formula & space group & case & measured & theory & remark & result \\
\hline
MgHfF$_6$ (magnesium hafnium fluoride) & Fm$\bar{3}$m, No. 225 & - & - & SevenNet-l3i5 (machine-learned potential) & without LO-TO splitting & highest optical phonon frequency at Γ 658 cm⁻¹ \\
GaNaTe2 & I-42d & - & - & SOGGA & doubtful: it relaxed to a cell whose proportions differ from the given one's by over 8% & mean atomic volume 32.2 Å3/atom \\
GeCu$_2$O$_4$ & Fddd, No. 70 & - & - & DFT-PBEsol & doubtful: it relaxed to a cell whose proportions differ from the given one's by over 8% & mean atomic volume 11.0 Å3/atom \\
Zr2VAl3 & R-3m & - & - & PET-OMat-S (machine-learned potential) & - & E$_f$ -0.41 eV/atom \\
CsNaTe (cesium sodium telluride) & P$\bar{6}$m2, No. 187 & - & - & vdW-DF-cx & without LO-TO splitting & highest optical phonon frequency at Γ 188 cm⁻¹ \\
MgCd$_3$Zn$_2$Se$_6$ (magnesium cadmium zinc selenide) & P3m1, No. 156 & +1.6% (11$\bar{2}$0) biaxial strain & - & PET-OMat-S (machine-learned potential) & - & energy difference ΔE with respect to the unstrained lattice 3.303 meV atom⁻¹; average in-plane stress (σ$_{xx}$ + σ$_{yy}$)/2 (tensile > 0) 1.210 GPa \\
CuAgIn2Se2Te2 & P1 & +2.25% shear strain between [010] and [100] & - & PBEsol+D3 & - & energy difference ΔE with respect to the unstrained lattice 0.961 meV atom⁻¹; σ$_{shear}$ 0.486 GPa \\
Na2ZnSiS2Se2 & Fmm2 & +2.4% biaxial strain in the (010) plane, other dimensions held & - & DFT-PBEsol & - & lowest ω$_{opt}$(Γ) (< 0 if imaginary) 64.05 cm⁻¹; average high-frequency dielectric constant 4.777; long-wavelength index of refraction (isotropic average) 2.186 \\
Al$_3$B$_2$P$_3$As$_2$ & R3m, No. 160 & -1.5% (0001) biaxial strain & - & HSEsol & without LO-TO splitting & highest optical phonon frequency at Γ 766 cm⁻¹ \\
ordered AuIn$_{0.5}$Al$_{1.5}$ & P$\bar{4}$m2, No. 115 & - & - & SOGGA & - & E$_f$ -0.32 eV/atom \\
SrAc$_2$S$_2$H$_4$ & I4/mmm, No. 139 & - & - & SOGGA & - & incompressibility 63 GPa \\
Cs2CuAuO4 & Amm2 & - & - & DFT-HSE06 & - & lowest ω$_{opt}$(Γ) (< 0 if imaginary) 41.68 cm⁻¹ \\
B33 NiTi & Cmcm & -1.5% biaxial strain in the (001) plane & - & MACE-MPA-0 (machine-learned potential) & - & energy difference ΔE with respect to the unstrained lattice 3.152 meV atom⁻¹; average in-plane stress (σ$_{xx}$ + σ$_{yy}$)/2 (tensile > 0) -2.482 GPa \\
Ga2Al3As5 & Cm & -2.4% uniaxial strain along [100], other dimensions held & - & DFT (LDA) & - & energy difference ΔE with respect to the unstrained lattice 6.054 meV atom⁻¹; uniaxial normal stress (compression negative) -3.681 GPa \\
fergusonite LuNbO$_4$ & - & - & - & TASK & - & calculated E$_g$ 4.66 eV \\
CoInSi (cobalt indium silicide) & P2$_1$/m, No. 11 & (010) in-plane biaxial strain of +3%, no out-of-plane cell relaxation & - & DFT-HSE06 & without LO-TO splitting & highest optical phonon frequency at Γ 381 cm⁻¹ \\
Sr2NiCu & R3m & - & - & DFT (LDA) & - & DOS near E$_F$ (about ±0.2 eV) 0.764 states/eV per atom \\
AgBiS$_2$ (silver bismuth sulfide) & P$\bar{4}$m2, No. 115 & at the lattice parameters of AgInS$_2$ & unstrained AgBiS2 (phase not stated): band gap 0.9 eV (reflectivity) & DFT-HSE06 & - & calculated E$_g$ 0.81 eV \\
InAl2PN2 & P3m1 & - & - & WC & doubtful: it includes the strain energy of another functional's geometry & E$_f$ -0.66 eV/atom \\
Be$_2$Mg$_2$Se$_3$Te & R3m, No. 160 & - & - & DFT-PBEsol & - & orientationally averaged effective hole mass (harmonic average) 0.388 m₀; Hill shear modulus 12.48 GPa; Young's modulus (Voigt–Reuss–Hill average) 34.73 GPa; C$_{11}$ 82.28 GPa; C$_{12}$ 34.16 GPa \\
CsMg$_2$Zn$_2$As$_3$ (cesium magnesium zinc arsenide) & Pmmm, No. 47 & - & - & DFT-PBEsol & - & m$_e$* 0.13 m₀ \\
Cs4TlI4Cl & I4 & - & - & DFT-r2SCAN & - & maximum zone-centre phonon frequency ω$_{max}$ of the modelled cell 104.6 cm⁻¹; Cs$_4$TlCl$_5$–Cs$_4$TlI$_5$ mixing energy (I4 endmembers as reference) 3.225 meV atom⁻¹ \\
RhGaS (rhodium gallium sulfide) & Pmn2$_1$, No. 31 & - & - & DFT-HSE06 & without LO-TO splitting & highest optical phonon frequency at Γ 422 cm⁻¹ \\
Ag$_6$N$_2$O$_6$SeS & R3, No. 146 & - & - & DFT-r2SCAN & - & lattice parameter a 8.357 angstrom; cell length c 11.53 angstrom; ρ$_{calc}$ 6.301 g cm⁻³; nearest-neighbor distance averaged over all atoms 1.805 angstrom \\